According to HSE06 on r²SCAN geometries, a Ga atom (neighbours O at 1.86, 1.86, 1.97 and 2.01 Å; nearest metal Ga at 2.66 Å; 1.8 Å from the defect) at an O vacancy holding one H (charge 0; as H on metal; the missing O was bonded to 3 Ga; nearest metals Ga at 1.2 Å, Ga at 1.8 Å, Ga at 2.5 Å, Ga at 3.1 Å and Ga at 3.2 Å) in amorphous Ga2O3 (remark: not checked against measurements; a learned potential made the glass; this method's Ga and In couplings were 30 to 70% too small in two measured radicals; the isotropic part lacks core polarization; this form is never the stable one in HSE06) has an isotropic ⁶⁹Ga hyperfine coupling of 411 MHz, a principal ⁶⁹Ga hyperfine value (smallest in size) of 378 MHz, a principal ⁶⁹Ga hyperfine value (middle in size) of 384 MHz and a principal ⁶⁹Ga hyperfine value (largest in size) of 472 MHz.